Computed values

1. InAl5As3P3 (space group P3m1), at 3 GPa: r2SCAN50 calculated direct gap E_g,dir 4.639 eV
2. C5H12S4 (space group I-4): hybrid DFT (HSE06) (remark: doubtful: it includes the strain energy of another functional's geometry) formation energy from the elements -0.13 eV/atom
3. Sc4AsSe4 (space group C2/m): DFT (r2SCAN) Debye temperature from elastic constants 364.4 K
4. anhydrous copper nitroprusside (FeCuC5N6O), +1.6% biaxial strain in the (110) plane, other dimensions held: WC total magnetic moment per atom 0.07 μB/atom
5. FeCoPd4Ni5 (space group Cm): hybrid DFT (HSE06) average DOS within approximately ±0.4 eV of the Fermi level 0.325 states/eV per atom, spin polarization around the Fermi energy -36.84 %, largest atomic spin magnetic moment 3.522 μ_B
6. ordered SrHf0.5Ti0.5Se3 (space group P4mm): SevenNet-0 (machine-learned potential) mean atomic volume 27.9 Å3/atom
7. Pt3AuSn8 (space group R-3), at 1.5 GPa: DFT-PBEsol mean atomic volume 23.1 Å3/atom
8. Hf3Sn (space group P6_3/mmc): LAK average DOS within approximately ±0.2 eV of the Fermi level 0.666 states/eV per atom
9. Mo2Pt2Se5Te3 (space group P3m1): r2SCAN+rVV10 (remark: doubtful: the average over energy may be far from the value at the Fermi level itself, and can even change the other way) average DOS within approximately ±0.4 eV of the Fermi level 0.425 states/eV per atom
10. Cr2AuSe4 (space group Fd-3m), spins up-up-down-down: DFT (LDA) largest atomic spin magnetic moment 2.478 μ_B, energy relative to the ferromagnetically initialized state 99.52 meV per Cr atom
11. Ge3TeSeS4, free-standing 2D crystal, on the lattice of Sn3TeSeS4: DFT (r2SCAN) (remark: doubtful) m_h* (harmonic average over directions) 5.320 m_0
12. C2H6Cd (space group P21/c), at 2 GPa: r2SCAN+D3(BJ) longest H bond length in the first coordination shell 1.091 Å, volume change -12.21 %
13. ordered ZrIrIn0.5Al0.5 (space group P-6m2): AM05 mean atomic volume 17.2 Å3/atom
14. MnCo2Pb (space group Fm-3m): OFR2 total magnetic moment per atom 1.29 μB/atom
15. Ti4PdPtNi2Si4 (space group Pm), on the lattice of Hf4PdPtNi2Si4: hybrid DFT (HSE06) m_e* 1.00 m_0
16. Zr3Pd2Cu (space group Cmmm), on the lattice of Zr3Co2Cu: DFT (r2SCAN) average DOS within approximately ±0.2 eV of the Fermi level 1.012 states/eV per atom